DFT results

Lu<sub>2</sub>YC (No. 71), spin-paired calculation; r2SCAN+D4; average volume per atom 24 Å³/atom
Nb<sub>2</sub>Mo<sub>2</sub>O<sub>11</sub> (No. 44); r2SCAN+rVV10; incompressibility 80 GPa
K<sub>7</sub>AgBiTa<sub>7</sub>O<sub>24</sub> (No. 160); r2SCANh; total magnetic moment per atom 0.0 μB per atom
Pr<sub>4</sub>Bi<sub>2</sub>O (No. 139), (112) surface plane; RPBE; nitrogen adsorption energy calculated with the RPBE functional -1.68 eV
Zr (No. 63); r2SCAN, harmonic; min. optical phonon freq. at Γ (DFT-r2SCAN, neg. if imag.) 51 cm^-1; r2SCAN wavenumber of the highest optical mode at Γ excluding the non-analytical term 162 cm^-1; r2SCAN minimum phonon frequency ω<sub>min</sub> over cell-doubling modes (< 0 if imaginary) 29 cm^-1; largest-magnitude imaginary frequency in the r2SCAN phonon spectrum (shown as negative, 0 if none) 0 cm^-1; upper limit of the r2SCAN phonon spectrum 203 cm^-1; r²SCAN mean phonon frequency 123 cm^-1
TiGe<sub>2</sub>Si<sub>9</sub>N<sub>16</sub> (No. 6), (20-3) surface plane; DFT-r2SCAN (remark: may be polar); surface energy γ 2.2 J m-2
Bi<sub>4</sub>UNb<sub>10</sub>TcO<sub>36</sub> (No. 2); DFT-HSE06; calculated band gap 2.8 eV
Na<sub>3</sub>Ga<sub>3</sub>Te<sub>2</sub>O<sub>12</sub> (No. 3); DFT-r2SCAN; average volume per atom 13 Å³/atom